Calculated properties

Crystal	Symmetry	Method	Result
C12H14N8S2	C2/c	r2SCAN+rVV10	occupation n_2p per C atom 2.8; VBM-referenced center of mass of the occupied C 2p partial DOS -5.00 eV; occupation n_1s per H atom 0.7; VBM-referenced center of mass of the occupied H 1s partial DOS -5.55 eV; occupation n_2p per N atom 3.1; VBM-referenced center of mass of the occupied N 2p partial DOS -4.53 eV
tetragonal PdVHf2	#123	r2SCAN meta-GGA	occupation n_5d per Hf atom 3.0; centre of gravity of the occupied Hf 5d states with respect to the Fermi energy -2.21 eV; occupation n_3d per V atom 3.9; centre of gravity of the occupied V 3d states with respect to the Fermi energy -1.52 eV; occupation n_4d per Pd atom 9.2; centre of gravity of the occupied Pd 4d states with respect to the Fermi energy -4.12 eV
tetragonal PtLaSr	#123	r2SCAN meta-GGA	occupation n_5d per La atom 2.2; centre of gravity of the occupied La 5d states with respect to the Fermi energy -2.29 eV; occupation n_4f per La atom 0.2; centre of gravity of the occupied La 4f states with respect to the Fermi energy -2.55 eV; occupation n_5d per Pt atom 9.1; centre of gravity of the occupied Pt 5d states with respect to the Fermi energy -3.52 eV
Zr2CoRh	P21/m	r2SCAN meta-GGA	occupation n_4d per Zr atom 3.0; centre of gravity of the occupied Zr 4d states with respect to the Fermi energy -2.35 eV; occupation n_3d per Co atom 7.9; centre of gravity of the occupied Co 3d states with respect to the Fermi energy -1.83 eV; occupation n_4d per Rh atom 8.4; centre of gravity of the occupied Rh 4d states with respect to the Fermi energy -2.94 eV
orthorhombic AuLaBaTe3	#62	r2SCAN+rVV10	occupation n_5p per Ba atom 6.0; VBM-referenced center of mass of the occupied Ba 5p partial DOS -13.28 eV; occupation n_5d per La atom 1.9; occupation n_4f per La atom 0.2; VBM-referenced center of mass of the occupied La 4f partial DOS -1.30 eV; occupation n_5d per Au atom 9.7
triclinic Mo4Y3LaO14	#2	r2SCAN+U	occupation n_4d per Mo atom 3.7; VBM-referenced center of mass of the occupied Mo 4d partial DOS -3.99 eV; occupation n_2p per O atom 4.9; VBM-referenced center of mass of the occupied O 2p partial DOS -4.05 eV
LuCo2CmO6	Pmc21	r2SCAN+U	occupation n_5d per Lu atom 1.2; VBM-referenced center of mass of the occupied Lu 5d partial DOS -3.79 eV; occupation n_4f per Lu atom 14; VBM-referenced center of mass of the occupied Lu 4f partial DOS -2.55 eV; occupation n_3d per Co atom 7.1; VBM-referenced center of mass of the occupied Co 3d partial DOS -3.11 eV
hexagonal Ni2La2GeP	#187	r2SCAN meta-GGA	occupation n_5d per La atom 2.1; centre of gravity of the occupied La 5d states with respect to the Fermi energy -2.54 eV; occupation n_4f per La atom 0.2; centre of gravity of the occupied La 4f states with respect to the Fermi energy -1.60 eV; occupation n_3d per Ni atom 8.9; centre of gravity of the occupied Ni 3d states with respect to the Fermi energy -1.69 eV